crystal & space group & system & theory & result \\
\hline
Be2F3I & Cm, No. 8 & +0.5% uniaxial strain along [010] & rev-vdW-DF2 & mean atomic volume 19.1 A^3/atom \\
Co5Au & Cmmm, No. 65 & - & MACE-MPA-0 (machine-learned potential) & heat of formation 0.13 eV atom⁻¹ \\
Ge3ZnS4 & R-3m, No. 166 & - & PET-MAD-S 1.6 (machine-learned potential) & elastic stiffness coefficient c11 67.73 GPa; elastic stiffness coefficient c12 90.15 GPa; elastic stiffness coefficient c13 48.48 GPa; elastic stiffness coefficient c33 109.8 GPa; elastic stiffness coefficient c44 -8.79 GPa \\
PbSi5Ge6 & P3m1, No. 156 & at 0.5 GPa & DFT (r2SCAN) & ΔV/V0 -0.673 % \\
1T-TiTe2 & P-3m1 & -3% biaxial strain in the (11-20) plane, other dimensions held & r2SCAN+D3(BJ) & mean distance to the closest neighbouring atom 2.723 Å; shortest Ti nearest-neighbour distance 2.723 Å; maximum distance from Ti to its first-shell neighbors 2.746 Å \\
CoPtO4 & I41md, No. 109 & spins ferromagnetic & DFT (r2SCAN) & a-axis lattice constant 6.264 Å; unit cell dimension c 6.098 Å; calculated density 8.827 g/cm^3; mean distance to the closest neighbouring atom 1.912 Å \\
CsTiSe2 & C2/c & - & PET-OMat-S (machine-learned potential) & Voigt–Reuss–Hill shear modulus 5.53 GPa; Young's modulus E in the Hill approximation 14.29 GPa; Poisson's ratio νH in the Hill approximation 0.293; aggregate compressional wave velocity VP 2.244 km s⁻¹; S-wave velocity of the polycrystalline material 1.215 km s⁻¹; elastic-constant Debye temperature TD 120.5 K \\
Sr3NiO4 & R-3c & - & rigid-ion Morse (force field) & Voigt–Reuss–Hill shear modulus 35.52 GPa; Young's modulus E in the Hill approximation 91.71 GPa; elastic stiffness coefficient c11 128.1 GPa; elastic stiffness coefficient c12 51.42 GPa; elastic stiffness coefficient c13 43.22 GPa; elastic stiffness coefficient c33 126.7 GPa \\